Calculated properties

## monoclinic gallium oxide, Rh-on-Ga substitution, Ga(oct) site, charge state 0, [defect] = 1 × 10²⁰ cm⁻³, directional average
PBEsol (partly with r2SCAN force constants) + T-matrix and Boltzmann transport results
remark: the same calculation in r2SCAN missed its lab check; probably a little high, from the phonon mesh
reduction of the lattice thermal conductivity at 300 K: 3.7 %
added thermal resistivity at 300 K: 2.3 m K/kW

## gas-phase dissociative ionization e⁻ + Ni(CO)2(NCMe) → Ni(CO)2⁺ + MeCN + 2 e⁻, NCMe: acetonitrile
PBE0-D3(BJ)//ωB97X-D3(BJ) results
remark: not checked against measurements
thermochemical threshold energy at 0 K: 8.56 eV

## CH<sub>3</sub>OH(ads) → CH<sub>2</sub>OH(ads) + H(ads) on Rh(211) with 1.7 nm⁻² of preadsorbed hexafluoroacetylacetonate, 1.78 nm² cell, hfac: hexafluoroacetylacetonate
r2SCAN+rVV10//rev-vdW-DF2 results
remark: the same calculation in rev-vdW-DF2 missed its lab check on clean surfaces' barriers; the layer has a lower arrangement that the search missed; the layer rearranges into a higher form than its reference, and a lower one may exist; the search may have missed a lower arrangement of the layer; the slab's lower magnetic state isn't used
activation barrier from the adsorbed reactant: 0.48 eV
reverse activation barrier from the separately adsorbed products: 0.60 eV

## gaseous Y(OMe)2, name: dimethoxoyttrium
G0W0@ωB97X-D3(BJ)//ωB97X-D3(BJ) results
remark: not checked against measurements
binding energy of occupied level 1 (counted from the highest, with levels of like energy grouped): 5.7 eV
binding energy of occupied level 2 (counted from the highest, with levels of like energy grouped): 10.2 eV
binding energy of occupied level 3 (counted from the highest, with levels of like energy grouped): 10.4 eV
binding energy of occupied level 4 (counted from the highest, with levels of like energy grouped): 14.3 eV
binding energy of occupied level 5 (counted from the highest, with levels of like energy grouped): 14.9 eV
binding energy of occupied level 6 (counted from the highest, with levels of like energy grouped): 15.1 eV

## alpha-quartz SiO2 in P3221, Sn on Si's site next to interstitial H, net spin 1 μB at charge 0 and 0 μB at charge -1
HSE06 results
remark: it has rearranged away from the named sites; such values missed their lab check
emission width at 0 K (electron capture at charge 0): 0.51 eV

## TS2 for W–O bond cleavage in WO<sub>2</sub>(OH)-OWO<sub>2</sub>OH (WO<sub>3</sub> cluster model) by aqueous HF<sub>2</sub>⁻, 4 further explicit waters, etchant at 1 mol/L, a path on which the metal first binds the new group; at this point: W-F forms
ωB97M-V/SMD//B3LYP-D4 results
W-O Wiberg bond order (bond to the leaving group): 0.80
intrinsic atomic orbital charge on the central W: 2.11 e
intrinsic atomic orbital charge on the leaving O: -0.83 e

## w-aluminum nitride, defect pair of a Hf-on-Al substitution and a S-on-N substitution, ground-state configuration in each charge state
HSE06 results
remark: not checked against measurements
relaxation volume (charge 0): 21.1 Å³
slope of the formation energy with tensile biaxial strain in the (001) plane (charge 0): -428 meV/%
slope of the formation energy with tensile strain under uniaxial stress along [100] (charge 0): -152 meV/%

## bare (110)-oriented Mo, band of the antisymmetric deformation of CH3 bonded to Mo and Si (mixed with the umbrella of CH3 bonded to N; the higher in wavenumber of 2 such; 2 modes per cell) at the reacting site after the step SiMe3(NMe2) → SiMe3* + NMe2*, cell covering 1.1 square nanometres
r2SCAN+rVV10 results
remark: such values missed their lab check in r2SCAN+rVV10; the product may have lower forms
harmonic wavenumber of the band's lowest mode: 1451 cm-1
harmonic wavenumber of the band's highest mode: 1457 cm-1

## GaAs (gallium arsenide) in #216, O substituting for As at the (110) antiphase boundary, slid along the fault plane from the ideal geometry, net charge +1, vs. the equivalent bulk site
HSE06 on r2SCAN geometries (VASP) results
remark: not checked against measurements; the reference site may not be converged; the charge may not stay on the guest
site energy (1.1 Å from the fault's middle, beside 1 As and 3 Ga): 0.371 eV
site energy (3.0 Å from the fault's middle, beside 4 Ga): -0.233 eV

## Si vacancy with added 3 H near the interface of Si<sub>2</sub>N<sub>2</sub>O on Si(001), located in Si, interface 1 at a distance of 3.5 Å
HISS results
remark: one site in one model; one charge is only metastable; includes a wider rearrangement of the stack; an unsure charge correction; the same calculation in HSE06 missed its lab check
transition level above valence band of Si (0/-1): 1.67 eV

## HfC (hafnium carbide) in #225, Ag diffusion via vacancies, on the C sublattice, in a pair with one C vacancy
RPBE on r2SCAN geometries results
remark: not checked against measurements; activation energies built on it missed their lab check
migration barrier (in all three dimensions): 3.57 eV
top of the highest hop in which the guest moves (above the lowest guest-vacancy pair): 2.13 eV

## SiH<sub>3</sub>Cl* → SiH<sub>2</sub>Cl* + H* on Ru/Si-terminated CsCl-type RuSi(110) with 13.4 O/nm² preadsorbed, 0.97 nm² of surface per periodic cell
RPBE//rev-vdW-DF2 results
remark: the layer has a lower arrangement that the search missed; the surface itself rearranges; counts from the reactant's rearranged layer; may include a further rebuilding of the surface
energy of the transition state relative to the gas-phase reactant: 2.37 eV

## amorphous In-Ga-Zn-O (In:Ga:Zn = 1:2:1), Zn atom (bonded to 3 O; to 4 O without the defect; 2.33 Å from the defect) at an O vacancy holding one H (charge +1; as H on metal; the missing O was bonded to 1 In, 1 Ga and 1 Zn; nearest metals Ga at 1.8 Å, Zn at 2.3 Å, In at 2.6 Å, Ga at 3.2 Å and Zn at 3.3 Å)
LAK on r2SCAN geometries results
remark: such values missed their lab check; a learned potential made the glass
quadrupole coupling C_Q of ⁶⁷Zn: 46.6 MHz

## Ge(100)-(2×1) passivated with one H per dimer atom, in which 1.6 H/nm² have been swapped for Cl, removal of one surface atom as GeCl(g), simulation cell with a 1.28 nm² cross-section parallel to the surface
r2SCAN+rVV10 results
remark: not checked against measurements; an upper bound
removal energy (at the easiest site found, with any ligands taken from the surface): 5.12 eV

## 4H-SiC(0001) surface with 1 ML OH (one per outermost Si atom), ordered monolayer of the silanetriol C4H12O3Si (O-H* + R-Si(OH)3 → O-Si(OH)2R* + H2O, R = butyl), Γ = 4.88 molecules nm⁻², 2/cell
BEEF-vdW on rev-vdW-DF2 geometries results
remark: not checked against measurements; on the hexagonally stacked one of this polytype's two terraces; the silanes aren't cross-linked
reaction energy per molecule (from the uncoated surface and the gas, negative if favourable): 0.54 eV

## La in place of Hf paired with a vacancy of O at the 180° domain wall on (100) in polar orthorhombic (Pca21) HfO2, with the tetragonal pattern reversed and the polar layers in register, charge +1, defect at (0, 0, 0) and (-0.25, -0.25, 0.25) of the non-polar parent's cell, 3-fold O site, one defect per 51 Å² of wall, wall moving with oxygen crossing the cation plane
LDA on r2SCAN+rVV10 geometries results
remark: not checked against measurements
barrier for the same area of wall without the defect: 0.124 eV

## Hf–O bond cleavage in Hf(OH)F<sub>2</sub>-OHf(OH)<sub>3</sub> (a cluster model of HfO<sub>2</sub>) by HF in aqueous solution, 3 added explicit waters, c(etchant) = 1 mol/L, via initial addition of the new group to the metal
r2SCAN-D4/SMD//B3LYP-D4 results
remark: this method missed its lab check; the change with temperature is unreliable; the metal has fewer neighbors than in many solids, so may react far more easily than its film; the metal may hold too few waters; ωB97M-V's barriers on metals are below measured ones; forms with a further bridge, which can be much lower, were left out
log10 of the Eyring rate per bond in s⁻¹ (80 °C, 1 mol/L of etchant): 4.2

## O vacancy near the interface of monoclinic HfO<sub>2</sub> with its (001) face on amorphous SiO<sub>2</sub>, 2.6 Å into the monoclinic HfO2 from interface 2, total charge +1, reaction: H in the O vacancy → the vacancy + H on a nearby anion
r2SCAN + transition-state theory with a kT/h prefactor results
remark: one path at one site in one model; not checked against measurements
log10 of the zero-point-corrected forward rate per second (at 125 °C): -31.3
log10 of the zero-point-corrected forward rate per second (at 400 °C): -13.0
log10 of the zero-point-corrected reverse rate per second (at 125 °C): 9.7
log10 of the zero-point-corrected reverse rate per second (at 400 °C): 11.2

## Th diffusion along the coincidence interface of Ir(111) with N-terminated wurtzite AlN(000-1), periodic interface cell with 4:3 surface cells, 30° between the lattices, AlN strain 1% × 1%
RPBE results
remark: the same calculation in r2SCAN missed its lab check; an idealized interface; may depend on the cell's width
migration barrier of the Th interstitial or interstitialcy (along [-101]): 1.91 eV
migration barrier of the Th interstitial or interstitialcy (along [1-21]): 1.91 eV

## IrAl in #221, Zr diffusion via vacancies, on the Al sublattice, in a pair with one Al vacancy
r²SCAN results
remark: not checked against measurements; the ideal crystal is unstable in this method
solute-vacancy binding energy (positive if they attract): 0.20 eV

## amorphous In-Zn-O with In:Zn = 1:1, O atom (neighbours Zn at 1.90 Å (which has 4 O), Zn at 1.91 Å (4 O), Zn at 1.94 Å (4 O), Zn at 2.36 Å (5 O)), undefected host, quenched structure no. 5
r²SCAN results
remark: not checked against measurements; a learned potential made the glass
initial-state O 1s binding-energy shift (relative to its element's mean in the defect-free film): -0.57 eV

## CN/η2-CuAl(001) (Al/Cu-terminated, b < c < a setting), 1.23 nm² of surface per periodic cell
rev-vdW-DF2 results
remark: not checked against measurements; the surface itself rearranges; may be far too high, as forms that rebuild the surface were set aside
mean formation energy per adsorbate (9.7 per nm², against CH4(g), NH3(g) and H2(g)): 2.62 eV

## amorphous In-Ga-Zn oxide (In:Ga:Zn = 2:1:2), O atom (bonded to 3 In and 1 Zn; 2.74 Å from the defect) at interstitial H (charge -1; as H on metal; nearest metals Zn at 1.6 Å, Ga at 2.9 Å, In at 3.0 Å, Zn at 3.0 Å and In at 3.5 Å)
HSE06 on r2SCAN geometries results
remark: such values missed their lab check; a learned potential made the glass; usually not the lowest form at this charge
quadrupole coupling C_Q of ¹⁷O: -2.93 MHz

## wurtzite gallium nitride in #186, defect pair of a Sc-on-Ga substitution and a Zn-on-Ga substitution, charge 0, spin 1/2, about Cs symmetry, nucleus: Sc with 4 N at 2.06 Å, part of the defect, 5.05 Å from the atom with the most spin
PBEsol on HSE06 geometries results
remark: transition-metal guests' couplings missed their lab check
isotropic ⁴⁵Sc hyperfine coupling a: 6.44 MHz
axial ⁴⁵Sc hyperfine coupling b (A∥ = a + 2b): 2.22 MHz